Calculated properties

amorphous oxide of In and Ga in the atomic ratio 3:1, O atom (bonded to 3 In and 1 Ga; 2.65 Å from the defect) at an O vacancy (charge +2; the missing O was bonded to 2 In and 2 Ga; nearest metals Ga at 2.0 Å, Ga at 2.1 Å, In at 2.6 Å, In at 2.7 Å and In at 3.6 Å)
functional: r²SCAN
remark: such values missed their lab check; a learned potential made the glass
C_Q(¹⁷O): -2.51 MHz
ηQ: 0.88

amorphous oxide of Ga and Zn in the atomic ratio 2:1, O atom (bonded to 4 Ga; to 3 Ga without the defect; 3.50 Å from the defect) at an O vacancy (charge +2; the missing O was bonded to 3 Ga; nearest metals Ga at 1.9 Å, Ga at 1.9 Å, Ga at 2.1 Å, Ga at 3.2 Å and Zn at 3.5 Å)
functional: r²SCAN
remark: such values missed their lab check; a learned potential made the glass; includes a lasting rearrangement of the glass
C_Q(¹⁷O): 3.60 MHz
ηQ: 0.63

amorphous Ga-Zn oxide (Ga:Zn = 1:5), O atom (bonded to 2 Ga and 1 Zn; 3.10 Å from the defect) at interstitial H (charge -1; as H on metal; nearest metals Zn at 1.6 Å, Zn at 1.8 Å, Zn at 3.1 Å, Zn at 3.2 Å and Ga at 3.3 Å)
functional: LAK on r²SCAN geometries
remark: such values missed their lab check; a learned potential made the glass; usually not the lowest form at this charge
C_Q(¹⁷O): 3.35 MHz

amorphous oxide of In and Zn in the atomic ratio 1:5, O atom (bonded to 1 In and 3 Zn; 3.64 Å from the defect) at interstitial H (charge +1; as a hydroxyl; nearest metals Zn at 2.2 Å, Zn at 2.4 Å, Zn at 2.5 Å, Zn at 2.6 Å and Zn at 3.0 Å)
functional: LAK on r²SCAN geometries
remark: such values missed their lab check; a learned potential made the glass; includes a lasting rearrangement of the glass
C_Q(¹⁷O): 2.86 MHz

amorphous mixed oxide of indium, gallium and zinc in the atomic proportions 1:4:1, O atom (bonded to 2 Ga and 1 Zn; 2.75 Å from the defect) at interstitial H (charge -1; as H on metal; nearest metals In at 1.7 Å, Ga at 2.6 Å, In at 2.7 Å, Ga at 2.8 Å and Zn at 2.8 Å)
functional: r²SCAN
remark: such values missed their lab check; a learned potential made the glass; usually not the lowest form at this charge
C_Q(¹⁷O): 5.43 MHz
ηQ: 0.64

amorphous In-Ga oxide (In:Ga = 1:2), O atom (bonded to 1 In and 2 Ga at 1.82 to 2.17 Å), defect-free, quenched sample 3
functional: LAK on r²SCAN geometries
remark: such values missed their lab check; a learned potential made the glass
C_Q(¹⁷O): 4.09 MHz

amorphous In-Ga oxide (In:Ga = 1:5), O atom (bonded to 1 In and 2 Ga; 2.72 Å from the defect) at interstitial H (charge -1; as H on metal; nearest metals Ga at 1.5 Å, In at 2.2 Å, Ga at 2.7 Å, Ga at 3.1 Å and Ga at 3.2 Å)
functional: HSE06 on r²SCAN geometries
remark: such values missed their lab check; a learned potential made the glass; usually not the lowest form at this charge
C_Q(¹⁷O): -5.46 MHz

amorphous mixed oxide of indium, gallium and zinc in the atomic proportions 1:1:2, O atom (bonded to 2 In and 1 Zn; 3.84 Å from the defect) at an O vacancy (charge +2; the missing O was bonded to 2 In and 2 Zn; nearest metals Zn at 2.3 Å, In at 2.3 Å, In at 2.3 Å, Zn at 2.8 Å and Zn at 3.2 Å)
functional: HSE06 on r²SCAN geometries
remark: such values missed their lab check; a learned potential made the glass
C_Q(¹⁷O): 5.91 MHz

amorphous oxide of In and Zn in the atomic ratio 5:1, O atom (bonded to 4 In at 2.16 to 2.40 Å), defect-free, quenched sample 5
functional: r²SCAN with semicore states
remark: such values missed their lab check; a learned potential made the glass
C_Q(¹⁷O): 2.80 MHz

amorphous Ga-Zn oxide (Ga:Zn = 5:1), O atom (bonded to 3 Ga; 2.93 Å from the defect) at an O vacancy with one H 2.1 Å away (charge -1; as H on metal; the missing O was bonded to 3 Ga; the metals nearest to the vacant site are Ga at 1.5 Å, Ga at 1.6 Å, Ga at 2.1 Å, Ga at 3.2 Å and Zn at 3.3 Å)
functional: LAK on r²SCAN geometries
remark: such values missed their lab check; a learned potential made the glass; metals trap two of the electrons
C_Q(¹⁷O): 5.84 MHz

amorphous oxide of Ga and Zn in the atomic ratio 1:1, O atom (bonded to 1 Ga and 2 Zn; 2.54 Å from the defect) at interstitial H (charge -1; as H on metal; nearest metals Zn at 1.6 Å, Zn at 2.2 Å, Zn at 2.4 Å, Zn at 2.8 Å and Ga at 2.8 Å)
functional: LAK on r²SCAN geometries
remark: such values missed their lab check; a learned potential made the glass; usually not the lowest form at this charge; includes a lasting rearrangement of the glass
C_Q(¹⁷O): 3.18 MHz

amorphous In-Ga-Zn oxide (In:Ga:Zn = 2:3:1), O atom (bonded to 1 In and 2 Ga at 1.83 to 2.00 Å), defect-free, quenched sample 4
functional: LAK on r²SCAN geometries
remark: such values missed their lab check; a learned potential made the glass
C_Q(¹⁷O): 5.62 MHz

amorphous oxide of In and Zn in the atomic ratio 2:1, O atom (bonded to 4 In; 3.58 Å from the defect) at an O vacancy with one H 2.5 Å away (charge -1; as H on metal; the missing O was bonded to 4 In; the metals nearest to the vacant site are In at 1.6 Å, In at 1.9 Å, In at 2.4 Å, In at 2.6 Å and Zn at 3.6 Å)
functional: LAK on r²SCAN geometries
remark: such values missed their lab check; a learned potential made the glass; it may ionize in a larger cell; metals trap two of the electrons, and in HSE06 such forms are almost never as stable as charge +1
C_Q(¹⁷O): -2.59 MHz

amorphous mixed oxide of indium, gallium and zinc in the atomic proportions 5:1:6, O atom (bonded to 2 In and 1 Zn; 3.96 Å from the defect) at an O vacancy (charge 0; the missing O was bonded to 2 In and 2 Zn; nearest metals In at 1.8 Å, In at 1.9 Å, Zn at 2.0 Å, Zn at 2.6 Å and Ga at 3.7 Å)
functional: r²SCAN
remark: such values missed their lab check; a learned potential made the glass
C_Q(¹⁷O): 4.84 MHz
ηQ: 0.48

amorphous mixed oxide of indium, gallium and zinc in the atomic proportions 5:1:3, O atom (bonded to 1 In and 2 Ga; 3.71 Å from the defect) at interstitial H (charge -1; as a hydroxyl; nearest metals Zn at 2.3 Å, Zn at 2.4 Å, In at 2.5 Å, Zn at 2.7 Å and Ga at 2.8 Å)
functional: LAK on r²SCAN geometries
remark: such values missed their lab check; a learned potential made the glass; the structure isn't a minimum in HSE06; it may ionize in a larger cell; metals trap two of the electrons, and in HSE06 such forms are almost never as stable as charge +1; includes a lasting rearrangement of the glass; the sign means little, as η is near 1
C_Q(¹⁷O): 4.31 MHz

amorphous oxide of In and Ga in the atomic ratio 1:1, O atom (bonded to 3 Ga; 2.92 Å from the defect) at an O vacancy holding one H (charge +1; as H on metal; the missing O was bonded to 3 Ga; nearest metals Ga at 1.7 Å, Ga at 2.0 Å, Ga at 2.3 Å, Ga at 3.3 Å and In at 3.5 Å)
functional: r²SCAN
remark: such values missed their lab check; a learned potential made the glass
C_Q(¹⁷O): 6.33 MHz
ηQ: 0.25

a-Ga2O3, O atom (bonded to 3 Ga; 2.82 Å from the defect) at an O vacancy holding one H (charge +1; as H on metal; the missing O was bonded to 3 Ga; nearest metals Ga at 1.9 Å, Ga at 2.2 Å, Ga at 2.2 Å, Ga at 3.2 Å and Ga at 3.4 Å)
functional: LAK on r²SCAN geometries
remark: such values missed their lab check; a learned potential made the glass
C_Q(¹⁷O): 5.26 MHz

amorphous mixed oxide of indium, gallium and zinc in the atomic proportions 1:3:2, O atom (bonded to 2 In, 1 Ga and 1 Zn at 1.98 to 2.24 Å), defect-free, quenched sample 6
functional: LAK on r²SCAN geometries
remark: such values missed their lab check; a learned potential made the glass
C_Q(¹⁷O): 2.94 MHz

amorphous In-Ga-Zn oxide (In:Ga:Zn = 1:2:1), O atom (bonded to 1 In, 1 Ga and 1 Zn; 3.92 Å from the defect) at interstitial H (charge +1; as a hydroxyl; nearest metals Ga at 2.4 Å, Ga at 2.8 Å, Ga at 2.8 Å, Zn at 2.8 Å and Ga at 2.9 Å)
functional: LAK on r²SCAN geometries
remark: such values missed their lab check; a learned potential made the glass; includes a lasting rearrangement of the glass
C_Q(¹⁷O): 4.22 MHz

amorphous In-Ga-Zn oxide (In:Ga:Zn = 4:1:1), O atom (bonded to 3 In and 1 Ga; 2.87 Å from the defect) at an O vacancy (charge +2; the missing O was bonded to 3 In and 1 Ga; nearest metals Ga at 2.3 Å, In at 2.6 Å, In at 2.6 Å, In at 2.6 Å and Zn at 2.7 Å)
functional: r²SCAN
remark: such values missed their lab check; a learned potential made the glass; the sign means little, as η is near 1
C_Q(¹⁷O): -1.60 MHz
ηQ: 0.92

amorphous mixed oxide of indium, gallium and zinc in the atomic proportions 10:1:1, O atom (bonded to 3 In and 1 Zn; 2.86 Å from the defect) at an O vacancy (charge +2; the missing O was bonded to 4 In; nearest metals In at 2.1 Å, In at 2.4 Å, In at 2.4 Å, In at 2.7 Å and In at 3.6 Å)
functional: LAK on r²SCAN geometries
remark: such values missed their lab check; a learned potential made the glass
C_Q(¹⁷O): 2.66 MHz

amorphous mixed oxide of indium, gallium and zinc in the atomic proportions 2:1:1, O atom (bonded to 2 In and 1 Ga; 3.85 Å from the defect) at an O vacancy with one H 3.7 Å away (charge -1; as H on metal; the missing O was bonded to 1 In, 1 Ga and 1 Zn; the metals nearest to the vacant site are In at 2.2 Å, In at 2.6 Å, Ga at 3.3 Å, Zn at 3.6 Å and Ga at 3.8 Å)
functional: HSE06 on r²SCAN geometries
remark: such values missed their lab check; a learned potential made the glass; it may ionize in a larger cell; metals trap two of the electrons, and in HSE06 such forms are almost never as stable as charge +1; includes a lasting rearrangement of the glass
C_Q(¹⁷O): 5.04 MHz

amorphous mixed oxide of indium, gallium and zinc in the atomic proportions 1:1:4, O atom (bonded to 4 Zn; 2.62 Å from the defect) at an O vacancy holding one H (charge -1; as H on metal; the missing O was bonded to 1 In and 2 Zn; nearest metals Zn at 1.6 Å, Zn at 1.8 Å, In at 1.8 Å, Zn at 2.8 Å and In at 2.9 Å)
functional: HSE06 on r²SCAN geometries
remark: such values missed their lab check; a learned potential made the glass; metals trap two of the electrons, and in HSE06 such forms are almost never as stable as charge +1
C_Q(¹⁷O): 1.33 MHz

amorphous In-Ga-Zn oxide (In:Ga:Zn = 2:1:3), O atom (bonded to 3 Zn; 2.30 Å from the defect) at interstitial H (charge +1; as a hydroxyl; nearest metals Ga at 2.4 Å, Zn at 2.6 Å, Zn at 2.7 Å, In at 2.7 Å and Ga at 3.0 Å)
functional: r²SCAN
remark: such values missed their lab check; a learned potential made the glass
C_Q(¹⁷O): 3.62 MHz
ηQ: 0.83